Crystal  Symmetry  System  Functional  Remark  Result  observed
ErPdCu4  F-43m, cubic  -  GGA-PBEsol  -  density of states within about 0.2 eV of the Fermi level 1.724 states/eV per atom; spin polarisation near the Fermi level -72.77 %; largest spin moment on one atom 2.584 μB  -
Nb4GaSi  I422, tetragonal  on the lattice of Zr4GaSi  BEEF-vdW  -  density of states within about 0.2 eV of the Fermi level 0.836 states/eV per atom  -
Ga3PO7  R3m, rhombohedral  on the lattice of Al3PO7  HSE  -  calculated smallest direct gap 6.405 eV  -
ordered YRh2Al0.5Ga1.5  Amm2, orthorhombic  -  HSEsol  -  calculated band gap 0.00 eV  -
MgHg2Zn3Te6  P3m1, trigonal  -2.4% uniaxial strain along [0001]  PET-OMAD-S+D3(BJ) (machine-learned potential)  without LO-TO splitting  highest zone-center phonon frequency 293 cm-1  -
In3P2As  Imm2, orthorhombic  -  GGA-PBEsol  doubtful: the gap is so narrow that the bands may be inverted  mean electron effective mass 0.02 m_e  -
CdInGaSe2Te2  C2, monoclinic  -1.2% uniaxial strain along [001]  DSH  -  calculated band gap 2.04 eV  -
ordered InAs0.5Sb0.5  C2/m, monoclinic  -  GGA-PBEsol  -  volume 25.0 Å³/atom  -
FeMn4  I4/m, tetragonal  at 8 GPa  optB86b-vdW  -  density of states within about 0.4 eV of the Fermi level 1.287 states/eV per atom; largest spin moment on one atom 1.057 μB  -
ordered Hg0.2Zn0.8S0.8Te0.2  R3m, rhombohedral  -  GGA-PBEsol  -  volume 22.0 Å³/atom  -
IrPt2Zn  P4/mmm  -  HSE12s  -  density of states within about 0.2 eV of the Fermi level 0.495 states/eV per atom; mean Fermi velocity 6.390 10⁵ m/s  -
ordered Ga0.5Al0.5As0.25Sb0.75  Cm, monoclinic  -  r²SCAN  -  formation energy -0.30 eV/atom  -
Pd4AuIn  C2/m, monoclinic  -  PBEsol+DMFT  -  largest lasting moment of a d shell in the paramagnet 0.019 μB; largest instantaneous moment of a d shell 0.658 μB; mass enhancement of the quasiparticles 1.043  -
Li2ReCl6  R-3, rhombohedral  -  r2SCAN+rVV10  doubtful: it includes the strain energy of another functional's geometry  formation energy -1.46 eV/atom  -
Hg2SnPbP4  I-4, tetragonal  -  vdW-DF-C09  without LO-TO splitting  highest zone-center phonon frequency 331 cm-1  -
MgCu2GeSe4  I-42m, tetragonal  +3% uniaxial strain along [001], other dimensions held  r²SCAN  without LO-TO splitting  highest zone-center phonon frequency 285 cm-1  -
Sn2CGe  R3m  -  r²SCAN  -  lowest optical phonon at the zone centre (negative if imaginary) 40.91 cm⁻¹  -
SrLa2O2F4  I4/mmm, tetragonal  -  BLYP  -  volume 15.8 Å³/atom  -
Y4AgCd  P4/mmm, tetragonal  -  GGA-PBEsol  -  bulk modulus 54 GPa  -
BiRhF6  R-3  -  SevenNet-0 (machine-learned potential)  -  shear modulus (Hill average) 18.46 GPa; Young's modulus (Hill average) 41.87 GPa; elastic constant C11 36.53 GPa; elastic constant C12 -3.17 GPa; elastic constant C13 17.36 GPa; elastic constant C33 57.24 GPa  -
Co2Si  Fm-3m, cubic  -  SCAN  doubtful  net magnetic moment 0.00 μB/atom  -
Ta3Sn  Pm-3n  -  mBEEF  -  calculated band gap 0.00 eV  band gap 0 eV (A15, a metal, no gap)
Cu2BeSiS3Se  Cm, monoclinic  -  GGA-PBEsol  -  bulk modulus 92 GPa  -
Ba2LiMgAu4Zn4  C2/m, monoclinic  -  PET-OMat-S (machine-learned potential)  -  shear modulus (Hill average) 15.37 GPa; Young's modulus (Hill average) 41.89 GPa; Poisson's ratio (Hill average) 0.363; longitudinal speed of sound in a polycrystal 2.959 km/s; transverse speed of sound in a polycrystal 1.373 km/s; elastic Debye temperature 161.9 K  -